First-principles data

## monoclinic Y₂CoSn₃ in Cm
r2SCAN results
average Bader charge of Y: 1.55 e
average Bader charge of Co: -0.74 e
average Bader charge of Sn: -0.78 e

## Zr6CuSb2 in P-62m
r2SCAN results
average Bader charge of Zr: 0.96 e
average Bader charge of Cu: -2.03 e
average Bader charge of Sb: -1.87 e

## K3Cr3TaSe8 in R-3m
r2SCAN+rVV10 results
average Bader charge of K: 0.79 e
average Bader charge of Cr: 1.27 e
average Bader charge of Ta: 1.88 e
average Bader charge of Se: -1.01 e

## monoclinic Na₂ReF₇ in C2/c
r2SCAN results
average Bader charge of Na: 0.92 e
average Bader charge of Re: 2.93 e
average Bader charge of F: -0.68 e

## monoclinic Cs₂SiSe₄ in C2/m
r2SCAN+rVV10 results
average Bader charge of Cs: 0.81 e
average Bader charge of Si: 2.25 e
average Bader charge of Se: -0.97 e

## RbCuSbCl5 in C2/c
r2SCAN+rVV10 results
average Bader charge of Rb: 0.88 e
average Bader charge of Cu: 0.70 e
average Bader charge of Sb: 1.66 e
average Bader charge of Cl: -0.65 e

## monoclinic Mg₁₇GaAl₁₁ in Cm
r2SCAN results
average Bader charge of Mg: 1.36 e
average Bader charge of Ga: -2.25 e
average Bader charge of Al: -1.91 e

## Ba6AsSe2I3 in C2/m
r2SCAN+rVV10 results
average Bader charge of Ba: 1.29 e
average Bader charge of As: -1.96 e
average Bader charge of Se: -1.53 e
average Bader charge of I: -0.91 e

## Fe2PuCl8 in C2/m
r2SCAN+U+rVV10 results
average Bader charge of Fe: 1.37 e
average Bader charge of Pu: 2.18 e
average Bader charge of Cl: -0.61 e

## triclinic BaTi₁₀O₂₀ in P1̄
r2SCAN+U results
average Bader charge of Ba: 1.73 e
average Bader charge of Ti: 2.33 e
average Bader charge of O: -1.25 e

## tetragonal MgAgZn₂ in P4mm
r2SCAN results
average Bader charge of Mg: 1.56 e
average Bader charge of Ag: -0.93 e
average Bader charge of Zn: -0.31 e

## cubic Fr₂Pb₂S₃ in I2₁3
r2SCAN+rVV10 results
average Bader charge of Fr: 0.80 e
average Bader charge of Pb: 0.86 e
average Bader charge of S: -1.11 e